Computed values

Formula; Space group; System; Functional; Result
Eu2H3I; P-3m1; -; DFT (r2SCAN); magnetisation 1.47 T
orthorhombic Fr2PdO2; Immm, #71; -; DFT (r2SCAN); "electrons per atom (filled shells, Pd 4d) 8.7; band centre from the valence band top (filled shells, Pd 4d) -2.30 eV; electrons per atom (filled shells, O 2p) 5.1; band centre from the valence band top (filled shells, O 2p) -2.57 eV"
C14H15NO2S2; P21; -; r2SCAN+rVV10 shifted to the HSE06 gap; "onset of direct absorption at 1 per μm 4.59 eV; calculated onset above band gap 0.02 eV; onset of direct absorption at 10 per μm 4.67 eV; direct absorption at 589 nm 0.00 per μm; efficiency of an ideal solar cell 0.5 μm thick by direct absorption 0.0 %"
monoclinic TmFe2O4; C2/m, #12; -; r2SCAN+U; "field gradient Vzz (Fe) 6.70 ×10²¹ V/m²; field gradient's asymmetry (Fe) 0.20"
orthorhombic Sc3Hf2In3; Immm, #71; -; DFT (r2SCAN); magnetic moment 0.00 μB/atom
monoclinic Cs3Cu2MnCl8; P21/m, #11; -; r2SCAN+U+rVV10; "mean Bader charge (Cs) 0.88 e; mean Bader charge (Cu) 0.82 e; mean Bader charge (Mn) 1.47 e; mean Bader charge (Cl) -0.72 e"
monoclinic Na6Br5Cl; C2/m, #12; -; r2SCAN+rVV10; electron effective mass 0.34 m_e
CaSn2Bi2; R-3m; 119Sn Mössbauer spectrum; r2SCAN+rVV10; "isomer shift against CaSnO3 or SnO2 (Sn) 2.79 mm/s; quadrupole splitting (Sn) 0.26 mm/s; field gradient Vzz (Sn) -3.15 ×10²¹ V/m²; field gradient's asymmetry (Sn) 0.00"
monoclinic Lu3U2O10; C2/m, #12; -; r2SCAN+U; "mean Bader charge (Lu) 2.25 e; mean Bader charge (U) 2.94 e; mean Bader charge (O) -1.27 e"
rhombohedral K2Pb(OH)6; R-3, #148; -; DFT (r2SCAN); r2SCAN gap without the coupling 2.81 eV
orthorhombic Y6In5Ga; Cmmm, #65; -; DFT (r2SCAN); "width of hyperbolic range 0.00 eV; mean interband ε2 from 800 to 2500 nm 30"
ZrCoIrIn; F-43m; -; DFT (r2SCAN); "electrons per atom (filled shells, In 5s) 1.1; band centre from the Fermi level (filled shells, In 5s) -6.82 eV; electrons per atom (filled shells, In 5p) 2.5; band centre from the Fermi level (filled shells, In 5p) -3.40 eV"
monoclinic SbS2; P21, #4; -; r2SCAN+rVV10; "electrons per atom (filled shells, Sb 5s) 1.8; band centre from the valence band top (filled shells, Sb 5s) -8.31 eV; electrons per atom (filled shells, Sb 5p) 2.4; electrons per atom (filled shells, S 3p) 4.5; band centre from the valence band top (filled shells, S 3p) -3.04 eV"
orthorhombic Y2TaCo2; Immm, #71; -; DFT (r2SCAN); "nearest neighbours (Co–Co) 2.35 Å; nearest neighbours (Ta–Co) 2.47 Å; nearest neighbours (Y–Co) 2.94 Å"
Sr2Co12P7; P-6; -; DFT (r2SCAN); volume 12.3 Å³/atom
triclinic Mn2Ti3V(PO4)6; P1, #1; -; r2SCAN+U; "mean Bader charge (Mn) 1.63 e; mean Bader charge (Ti) 2.38 e; mean Bader charge (V) 2.09 e; mean Bader charge (P) 3.91 e; mean Bader charge (O) -1.50 e"
CoNiPt14; Amm2; -; DFT (r2SCAN); "nearest neighbours (Ni–Pt) 2.68 Å; nearest neighbours (Co–Pt) 2.69 Å; nearest neighbours (Pt–Pt) 2.71 Å"
BaIn2As2; P21/m; -; r2SCAN + SOC; r2SCAN gap with the coupling 0.41 eV
orthorhombic MgZrNi; Cmcm, #63; -; DFT (r2SCAN); "colour CIELAB (L*) 79; colour CIELAB (a*) 3; colour CIELAB (b*) 5; colour CIELAB (C*) 6"
monoclinic NiCu5; C2/m, #12; -; DFT (r2SCAN); "reflectance (450 nm) 59 %; reflectance (550 nm) 65 %; reflectance (633 nm) 68 %; reflectance (650 nm) 68 %"
trigonal CrSbPoO6; P-31c, #163; -; r2SCAN+U; "energy above hull 17 meV/atom; density 7.18 g/cm³; formation energy with spin-orbit coupling -1.624 eV/atom"
monoclinic Y2Pt3Al9; C2/c, #15; -; DFT (r2SCAN); "elastic constant (C11) 254 GPa; elastic constant (C12) 85.5 GPa; elastic constant (C13) 67.0 GPa; elastic constant (C22) 257 GPa; elastic constant (C23) 63.1 GPa; elastic constant (C33) 214 GPa"
monoclinic K2SrUSe4; P2/m, #10; -; r2SCAN+rVV10; "electron mass (along a) 2.0 m_e; electron mass (along b) 2.0 m_e"
tetragonal CsGaH4; P42/nmc, #137; -; DFT (r2SCAN); volume 20.1 Å³/atom